Simulation summary

| Crystal | Space group | System | Theory | Remark | Result |
|---|---|---|---|---|---|
| Ga-Zn-O in the amorphous phase (Ga:Zn at. ratio 1:5) | - | Zn atom (bonded to 4 O at 1.96 to 2.00 Å), defect-free, quenched sample 1 | HSE06 on r2SCAN geometries | such values missed their lab check; a learned potential made the glass | QCC C_Q for Zn-67 15.9 MHz |
| zinc-blende CdS | - | substitutional oxygen impurity at the sulfur site, in the growth that favours it most, with chemical potentials relative to the elements of -1.89 eV for O and -0.99 eV for S | r2SCAN with HSE06 band edges | the defect may not keep this charge in a larger cell; not checked against measurements | energy of formation for net charge -1 with the electron chemical potential at the VBM 3.40 eV |
| ZrOs | Pm-3m | r2SCAN structure | PBEsol + Boltzmann transport with a constant mean free path | not checked against measurements | transverse Lorentz-force magnetoresistance Δρ/ρ (mean over three axes, B × MFP = 100 T nm) 1.1 %; transverse Lorentz-force magnetoresistance Δρ/ρ (mean over three axes, B × MFP = 1000 T nm) 45 %; orbital LMR at B × MFP = 100 T nm (mean of three axes) 0.14 %; orbital LMR at B × MFP = 1000 T nm (mean of three axes) 2.1 % |
| amorphous multicomponent oxide with In, Ga and Zn cations in a mole ratio of 4:2:3 | - | O atom (neighbours Ga at 1.81 Å (which has 4 O), Zn at 2.03 Å (4 O), In at 2.04 Å (6 O); 2.33 Å from the defect) at interstitial H (charge -1; as H on metal; nearest metals Zn at 1.6 Å, Zn at 2.0 Å, Ga at 2.5 Å, In at 3.2 Å and In at 3.2 Å) | LAK ΔSCF on r2SCAN geometries | not checked against measurements; a learned potential made the glass; usually not the lowest form at this charge; without the cell's charged background, about 0.2 eV higher per unit of positive charge | ΔEB(O 1s) with respect to the pristine-film O average -0.32 eV |
| C | Fd-3m | hydrogen interstitial paired with the vacancy, charge -1, C3v symmetry, local vibrational mode: the highest of 2, mainly a stretch of C-H | PBEsol at r2SCAN's lattice | - | harmonic vibrational frequency 2927 cm⁻¹ |
| Ba(H2O)9²⁺ (aq) | - | capped square antiprismatic, singlet | ωB97M-V/SMD//B3LYP-D4 with no outer waters | - | smallest Ba–O(water) Wiberg bond index (WBI) 0.03; maximum Ba–OH₂ Wiberg bond index 0.04 |
| LaF3 bulk phase | P-3c1 | etch reaction LaF3(s) + en(g) → LaF3(en)(g) (en = ethylenediamine) | ωB97M-V//r2SCAN+rVV10 | only r2SCAN+rVV10 has a lab check's verdict | overall reaction energy per removed atom 3.10 eV |
| OH-terminated amorphous HfO2 (6.7 OH nm⁻²) | - | reaction [C4H9S]* + Hf(MeCp)2Me2 → Me* + [C4H9S]Hf(MeCp)2Me (Hf(MeCp)2Me2 = dimethylbis(methylcyclopentadienyl)hafnium) at a full inhibitor layer of butanethiol (bound by BuSH + OH* → C4H9S* + H2O; 3.3 per nm²), 1.19 nm² cell | optB88-vdW//r2SCAN+rVV10 | not checked against measurements; in the adsorbed product the ligand only bridges to the surface; one patch of a glass that a learned potential made | ΔE_rxn (separated reactants → adsorbed products) 0.26 eV |
| reaction 2 Ni(dmap)2(g) + SiH3CH3(g) → Ni2Si(s) + 4 CH3N(CH3)CH2C(CH3)O(g) + 3 H2(g) + CH4(g) | - | dmap: 1-dimethylamino-2-propoxide | RPBE//rev-vdW-DF2 | this method missed its lab check, putting depositions too far uphill | electronic energy change of the reaction, ΔE -1.54 eV; free energy change of the reaction at 200 °C, 1 bar of each gas -6.46 eV; free energy change of the reaction at 300 °C, 1 bar of each gas -7.35 eV; free energy change of the reaction at 400 °C, 1 bar of each gas -8.24 eV |
| bixbyite In2O3 | Ia-3 | Mg on In's site next to a vacancy of In, charge -1, spin 1/2, on the In site with 6 O at a mean 2.18 Å and the In site with 6 O at a mean 2.19 Å, about C1 symmetry, nucleus: O with 4 In at 2.16 to 2.26 Å, 3.61 Å from the atom with the most spin | PBEsol on HSE06 geometries | - | Fermi contact hyperfine coupling a_iso of ¹⁷O -5.38 MHz; anisotropic ¹⁷O hyperfine coupling constant b (A∥ = a + 2b) -4.07 MHz; e²qQ/h for ¹⁷O -1.31 MHz; Voronoi atomic spin population ρ 0.024 electrons |
| (101) surface of α-cristobalite SiO2 with 4.9 single Si-OH groups per nm² | - | reaction OH* + aniline → NHPh* + H2O, 1.63 nm² cell | optB88-vdW//r2SCAN+rVV10 | r2SCAN+rVV10 missed its lab check on barriers | activation barrier from the adsorbed state 1.70 eV; ETS relative to the separated reactants 0.76 eV |
| a free-standing (101) film of 6 cation layers cut from rutile (P42/mnm) TiO2 | - | bare | PBEsol on r2SCAN+rVV10 geometries | not checked against measurements; these methods wrongly put other TiO2 phases below rutile | total energy minus that of the bulk rutile (P42/mnm) phase 293.3 meV per cation |
| cyclo[C(C(C)(CH3))CHCHC(CH3)CHCH](ads) → cyclo[C(C(C)(CH3))CHCHC(CH2)CHCH](ads) + H(ads) on Ru(0001) | - | - | optB88-vdW//rev-vdW-DF2 | not checked against measurements | reaction energy with each species adsorbed separately -0.21 eV |
| amorphous InGaZnO4 | - | O atom (bonded to 1 In, 2 Ga and 1 Zn; 2.60 Å from the defect) at an O vacancy holding one H (charge +1; as H on metal; the missing O was bonded to 1 In, 1 Ga and 1 Zn; nearest metals Zn at 2.0 Å, Ga at 2.0 Å, In at 2.5 Å, Ga at 2.7 Å and Ga at 3.1 Å) | DFT-r2SCAN | not checked against measurements; a learned potential made the glass; without the cell's charged background, about 0.2 eV higher per unit of positive charge; with the core hole its sign may differ | O 1s BE shift (initial state only) vs. mean O BE of the defect-free film 0.38 eV; initial-state O 1s core-level shift (CLS) from the same atom's binding energy in the pristine structure 0.15 eV |
| gaseous PHMe | - | name: hydrido(methyl)phosphorus | ωB97X-D3(BJ) | - | distance between the central P atom and a coordinating H atom 1.422 angstrom; internuclear separation R(P–C) 1.843 angstrom; angle subtended at P by C and H 96 ° |
| Sc-doped rutile TiO2 with 2 Sc replacing Ti and 1 O vacancy per 8 formula units | - | lowest arrangement found, (001) film at -2% biaxial strain, space group Imm2 | DFT (LDA) | not checked against measurements | energy cost of straining the stress-free cell 24.3 meV per formula unit; in-plane stress (σxx + σyy)/2 (tensile positive) -6.4 GPa |
| Ca2Rh5B4 | Fmmm | r2SCAN structure, axes a < b < c | r2SCAN + Boltzmann transport with a constant relaxation time | this method missed its lab check on Hall coefficients for a constant mean free path | ordinary Hall coefficient R0 at 295 K in a weak field parallel to a (negative for electron-like carriers) 4.07 ×10⁻¹⁰ m³/C; weak-field ordinary Hall coefficient at 295 K with the magnetic field along the b axis 6.59 ×10⁻¹⁰ m³/C; ordinary part of the weak-field Hall coefficient at 295 K for H//c (RH < 0 if electron-like) 4.91 ×10⁻¹⁰ m³/C; 295 K ordinary Hall coeff. (low field, avg. over directions, − for electrons, + for holes) 5.19 ×10⁻¹⁰ m³/C |
| Ge | - | substitutional hafnium atom | r2SCAN with HSE06 band edges | a charge may not be stable; a further charge may be stable; this method missed its lab check | highest stable charge state 0.00 e; lower end of the stable charge-state range -1 e |
| amorphous HfOF2 | - | reaction HfBr* + F* + HBr(g) → HfBr2* + HF(g) at a top Hf atom (originally bonded to 6 F), 1.39 nm² cell | RPBE//r2SCAN+rVV10 | not checked against measurements; one site of one small amorphous model | energy of reaction for ligand uptake 0.70 eV |
| one Cl atom replacing one O atom in amorphous In-Ga-Zn oxide (In:Ga:Zn atomic ratio 1:4:1) | - | at an O site originally bonded to Ga at 1.91 Å, Zn at 1.92 Å, In at 2.44 Å | DFT-HSE06 | a learned potential made the glass; not checked against measurements; one site in one model; includes a lasting rearrangement of the glass | (−1/+1) thermodynamic transition level below the conduction band edge -1.07 eV |
| wurtzite AlN | P63mc | P on Al's site, in its lowest form at each charge | DD-r2SCAN | not checked against measurements | V_rel (q = -2, EF = VBM) 11.5 Å^3; trace of the relaxation volume tensor for q = -2, EF at the CBM -2.5 Å^3; rate of change of the formation energy with equibiaxial tensile strain in (001), charge -2, Fermi level at the top of the valence band -318 meV/%; strain derivative of the defect formation energy for uniaxial stress along [100] (tensile strain positive), charge state -2, EF at the VBM, minimum over defect orientations -149 meV/%; maximum strain derivative of the defect formation energy over orientations, uniaxial tension along [100], charge state -2, Fermi level at the VBM -42 meV/% |
| GaP | - | cobalt interstitial | DFT-HSE06 | a lower state may be missing; less sure for a partly filled d or f shell; this method missed its lab check | (0/+1) thermodynamic transition level above the valence band edge 1.85 eV; donor ionization energy (0/+1) 0.41 eV |
| bare W(110) slab | - | reaction [C4H3N]H* + HfCp(NMe2)3 → [C4H3N]Hf(C5H5)(NMe2)2* + HNMe2 (HfCp(NMe2)3 = (cyclopentadienyl)tris(dimethylamido)hafnium) at a full inhibitor layer of pyrrole (bound by pyrrole → C4H4N* + ½ H2; 4.7 per nm²), 1.48 nm² cell, gas at 10 Pa | transition-state theory on optB88-vdW//r2SCAN+rVV10 | not checked against measurements; an unconfirmed saddle; with estimated vibrations | Arrhenius activation energy referenced to the adsorbed state at 250 °C 1.29 eV; log10 of the rate constant from the adsorbed state in s⁻¹ at 250 °C -4.2; decadic logarithm of the reverse reaction rate constant, k in s⁻¹, at 250 °C 10.5; log10 of the reaction probability at 250 °C -12.2 |
| Hf0.5Zr0.5O2:Ce (Pca2₁, Ce on 6.25% of cation sites) | - | (111) film at -1% biaxial strain, one quasi-random Hf15Zr15Ce2O64 cell, uniform polarization reversal with oxygen crossing the cation planes, through Pbcm | DFT-r2SCAN | not checked against measurements | ferroelectric switching barrier 154.4 meV per formula unit; energy offset of the reversed-polarization state from the starting state, without dopant migration 3.1 meV per formula unit; Ps = ΔP/2 along the c axis 68.8 μC/cm² |